formula; space group; case; theory; remark; result
PdNb₂S₄Se₂; C2/m; -; LDA; -; density of electronic states g(E) within roughly 0.2 eV on either side of the Fermi level 0.179 states/eV per atom
Mo₂AsP; Imm2; in the Ta₂AsP lattice; BEEF-vdW; -; "density of electronic states g(E) within roughly 0.2 eV on either side of the Fermi level 0.772 states/eV per atom; average Fermi velocity 3.107 10⁵ m/s"
TaN₂F₄; P1̄; in the VN₂F₄ lattice; LDA; -; density of electronic states g(E) within roughly 0.2 eV on either side of the Fermi level 0.071 states/eV per atom
ZrPdAgSn; F4̄3m; -; PBEsol; -; "density of electronic states g(E) within roughly 0.2 eV on either side of the Fermi level 0.376 states/eV per atom; average Fermi velocity 6.182 10⁵ m/s; elastic modulus C11 139.4 GPa; elastic modulus C12 139.1 GPa; elastic modulus C44 63.29 GPa"
Zr₂VN₃; Immm; -; r²SCAN; -; "density of electronic states g(E) within roughly 0.2 eV on either side of the Fermi level 0.287 states/eV per atom; spin polarization near the Fermi level 16.96 %; largest atomic spin magnetic moment 1.976 μB"
LaPtSi; I4₁md; biaxially strained by -1.5% in the (001) plane; SCAN+rVV10; -; "density of electronic states g(E) within roughly 0.2 eV on either side of the Fermi level 0.593 states/eV per atom; mean biaxial stress (tension positive) -2.614 GPa"
V3Mo5; P4/mmm; at 12 GPa; PBEsol; doubtful: the average over energy may be far from the value at the Fermi level itself, and can even change the other way; density of electronic states g(E) within roughly 0.2 eV on either side of the Fermi level 0.537 states/eV per atom
TiPt5P; P4/mmm; +1.5% shear strain between [110] and [001]; r2SCAN-L; -; "density of electronic states g(E) within roughly 0.2 eV on either side of the Fermi level 0.622 states/eV per atom; strain energy per atom 0.543 meV/atom; shearing stress (τ) 0.746 GPa"
SrPt₂GaAl; I4̄m2; -; LAK; -; density of electronic states g(E) within roughly 0.2 eV on either side of the Fermi level 0.420 states/eV per atom
Ta3Ru; Fm-3m; -; AM05+SOC; -; "density of electronic states g(E) within roughly 0.2 eV on either side of the Fermi level 0.544 states/eV per atom; average Fermi velocity 5.270 10⁵ m/s"
Sc₃As₂S; Immm; biaxially strained by -3% in the (100) plane; rSCAN; doubtful: the average over energy may be far from the value at the Fermi level itself, and can even change the other way; density of electronic states g(E) within roughly 0.2 eV on either side of the Fermi level 0.284 states/eV per atom
AuCd₂Ga; R3m; -; r2SCAN+SOC; -; "density of electronic states g(E) within roughly 0.2 eV on either side of the Fermi level 0.323 states/eV per atom; average Fermi velocity 11.01 10⁵ m/s"
TaFeIrZn; F-43m; -; LDA; -; "density of electronic states g(E) within roughly 0.2 eV on either side of the Fermi level 0.203 states/eV per atom; average Fermi velocity 2.610 10⁵ m/s; VRH shear modulus G 107.7 GPa; Hill-averaged Young's modulus 285.5 GPa; elastic modulus C11 372.7 GPa; elastic modulus C12 221.9 GPa"
Pd₃Si₂; R3̄m; +2.4% (0001) biaxial strain, out-of-plane dimension fixed; MS2; -; density of electronic states g(E) within roughly 0.2 eV on either side of the Fermi level 0.487 states/eV per atom
YScZnAg; F4̄3m; -; rSCAN; -; "density of electronic states g(E) within roughly 0.2 eV on either side of the Fermi level 0.737 states/eV per atom; average Fermi velocity 4.323 10⁵ m/s"
La₂CoSi; R3m; -; r2SCAN+rVV10; -; "density of electronic states g(E) within roughly 0.2 eV on either side of the Fermi level 0.947 states/eV per atom; average Fermi velocity 2.506 10⁵ m/s"
TiNbCu4Al2; Pmm2; -; r²SCAN; -; density of electronic states g(E) within roughly 0.2 eV on either side of the Fermi level 0.679 states/eV per atom
Ag₂AsS₃; Imm2; -4.5% (100) biaxial strain, out-of-plane dimension fixed; PBEsol; doubtful: the average over energy may be far from the value at the Fermi level itself, and can even change the other way; density of electronic states g(E) within roughly 0.2 eV on either side of the Fermi level 0.531 states/eV per atom
RbSrMg₄; F4̄3m; -; WC; doubtful; density of electronic states g(E) within roughly 0.2 eV on either side of the Fermi level 0.793 states/eV per atom
C11b Cr₂Al; -; -1% uniaxial strain parallel to [100]; HSE06; -; "density of electronic states g(E) within roughly 0.2 eV on either side of the Fermi level 0.454 states/eV per atom; average Fermi velocity 5.019 10⁵ m/s; strain energy per atom 1.381 meV/atom; uniaxial stress (+ tensile, − compressive) -3.763 GPa"
DyRu₂P₂; I4/mmm; -; PBEsol; -; "density of electronic states g(E) within roughly 0.2 eV on either side of the Fermi level 1.126 states/eV per atom; spin polarization near the Fermi level -65.64 %; largest atomic spin magnetic moment 4.684 μB"
WAs₂; C2/m; -; PBEsol; -; density of electronic states g(E) within roughly 0.2 eV on either side of the Fermi level 0.385 states/eV per atom
CaLiLuIn; F-43m; -; LDA; -; "density of electronic states g(E) within roughly 0.2 eV on either side of the Fermi level 0.642 states/eV per atom; average Fermi velocity 3.780 10⁵ m/s"
NiAu₃In₂; P3̄m1; -; HISS; -; density of electronic states g(E) within roughly 0.2 eV on either side of the Fermi level 0.236 states/eV per atom
LaPdAg2; R3m; on the lattice of LaPdCu2; MN12-L; -; "density of electronic states g(E) within roughly 0.2 eV on either side of the Fermi level 0.428 states/eV per atom; average Fermi velocity 5.394 10⁵ m/s"
RuAg; Pm-3m; -; mBEEF; -; "density of electronic states g(E) within roughly 0.2 eV on either side of the Fermi level 1.437 states/eV per atom; average Fermi velocity 3.752 10⁵ m/s"
Zn₃Al; Imm2; -; PBEsol; -; "density of electronic states g(E) within roughly 0.2 eV on either side of the Fermi level 0.335 states/eV per atom; average Fermi velocity 10.95 10⁵ m/s"
PtAl₄; I4/mmm; in the CoAl₄ lattice; LDA; -; density of electronic states g(E) within roughly 0.2 eV on either side of the Fermi level 0.332 states/eV per atom
WNi3; I4/mmm; -; LDA; -; "density of electronic states g(E) within roughly 0.2 eV on either side of the Fermi level 0.684 states/eV per atom; average Fermi velocity 3.136 10⁵ m/s"
Co₄Al₃Ge; P4/mmm; -; optB86b-vdW; -; "density of electronic states g(E) within roughly 0.2 eV on either side of the Fermi level 0.533 states/eV per atom; spin polarization near the Fermi level 31.23 %; largest atomic spin magnetic moment 0.530 μB"
Zr₂Ti₂GeSi; P4mm; -; HISS; -; "density of electronic states g(E) within roughly 0.2 eV on either side of the Fermi level 0.612 states/eV per atom; VRH shear modulus G 69.61 GPa; Hill-averaged Young's modulus 179.9 GPa; elastic modulus C11 207.1 GPa; elastic modulus C12 104.8 GPa; elastic modulus C13 96.97 GPa"
K₂NaCaF₆; Fm3̄m; at a pressure of 6 GPa; PBEsol; -; density of electronic states g(E) within roughly 0.2 eV on either side of the Fermi level 1.789 states/eV per atom